Computed values

Crystal, Case, Theory, Remark, Result
S-substitutional Au in freestanding ML 2H-MoS2, -, hybrid DFT (HSE06), "such sites, shapes and spins missed their lab check", "M_tot (spin only, q = -1) 2 μ_B; d_min(Au–Mo) in charge state -1 2.75 Å; Bader (QTAIM) charge of the Au atom, q = -1 -0.21 e"
regular Si-Si bond with added F near the interface of nitrided SiO2 on Si(001), "1.2 Å deep in Si, measured from interface 1", hybrid DFT (HSE06), one site in one model, "integrated spin density in charge state +1 0.00 μ_B; d(F–Si), shortest bond of the F atom, q = +1 1.655 Å; IAO atomic charge of F for the defect in charge state +1 -0.52 e"
O vacancy near the interface of amorphous HfO2 on one-layer WS2, "z = 5.2 Å into a-HfO2 (z = 0 at interface 1), bonding neighbors: 4 Hf", HSE06+D3(BJ), one site in one model, integrated spin density in charge state 0 0.00 μ_B; minimum Hf–Hf distance across the vacancy (q = 0) 3.21 Å
near-interface Sn_Zn plus H in an a-Al2O3/a-InGaZn4O7 stack, "0.3 Å deep in a-InGaZn4O7, measured from interface 1", hybrid DFT (HSE06), one site in one model, integrated spin density in charge state +1 0.00 μ_B
interstitial O near the a-SiO2/a-InGaZnO4 interface, "2.9 Å into the amorphous InGaZnO4 from interface 2, bonded to 2 O + 1 Zn at charge +2, bonded to 1 In + 1 Si + 2 Zn at charge -2", hybrid DFT (HSE06), one site in one model, "integrated spin density in charge state +2 0.00 μ_B; nearest-neighbor distance of the O atom, to O, charge state +2 1.407 Å; IAO atomic charge of O for the defect in charge state +2 -0.06 e"
V_O + NH complex near the a-HfO2/a-In2O3 interface, "2.0 Å deep in a-HfO2, measured from interface 1", hybrid DFT (HSE06), one site in one model; the passivant doesn't stay bonded at the defect, "integrated spin density in charge state +3 1 μ_B; Hirshfeld spin on the main spin-bearing atom, N, q = +3 0.49 μ_B"
interstitial O atom in the vicinity of the SiO2/Si3N4 interface, "host a-Si3N4, depth from interface 1: 0.5 Å, bonded neighbors: 2 Si at q = +1, 2 Si at q = -2", hybrid DFT (HSE06), one site in one model, "integrated spin density in charge state +1 1 μ_B; d(O–Si), shortest bond of the O atom, q = +1 1.615 Å; IAO atomic charge of O for the defect in charge state +1 -0.89 e; Hirshfeld spin on the main spin-bearing atom, N, q = +1 0.38 μ_B"
interstitial C near the interface of SiO2 with the ±c faces of 4H-SiC, "0.9 Å into the amorphous SiO2 from interface 1, the Si face, (0001), of 4H-SiC against SiO2, bonded to 1 C + 1 O + 1 Si at charge +2, bonded to 1 C + 2 Si at charge -2", hybrid DFT (HSE06), one site in one model; the defect moves or rebonds away from this site, "integrated spin density in charge state -2 0.00 μ_B; nearest-neighbor distance of the C atom, to C, charge state -2 1.349 Å; IAO atomic charge of C for the defect in charge state -2 -0.56 e"
Al-site In near the a-Al2O3/a-InGaZnO4 interface, "z = 0.8 Å into a-Al2O3 (z = 0 at interface 1), bonding neighbors: 4 O", hybrid DFT (HSE06), one site in one model, "integrated spin density in charge state 0 0.00 μ_B; d(In–O), shortest bond of the In atom, q = 0 2 Å; IAO atomic charge of In for the defect in charge state 0 1.31 e"
an O dangling bond (backed by two Hf) with added H near the interface of amorphous HfO2 on monolayer WSe2, 1.6 Å into the amorphous HfO2 from interface 1, HSE06+D3(BJ), one site in one model, integrated spin density in charge state 0 0.00 μ_B
interstitial hydrogen near the interface between Si3N4 and Si(001), "distance to interface 2 = 1.3 Å, in a-Si3N4, CN(N) = 1 at q = +1, CN(Si) = 1 at q = -1", hybrid DFT (HSE06), one site in one model; its depth differs with its charge, "integrated spin density in charge state -1 0.00 μ_B; d(H–Si), shortest bond of the H atom, q = -1 1.463 Å; IAO atomic charge of H for the defect in charge state -1 -0.18 e"
N dangling bond (backed by two Si) with O in place of the N near the interface of nitrided SiO2 on Si0.75Ge0.25(110) strained to Si, "d_int = 0.2 Å (in Si0.75Ge0.25, from interface #2)", hybrid DFT (HSE06), one site in one model, "integrated spin density in charge state 0 0.00 μ_B; d(O–Si), shortest bond of the O atom, q = 0 1.605 Å; IAO atomic charge of O for the defect in charge state 0 -0.90 e"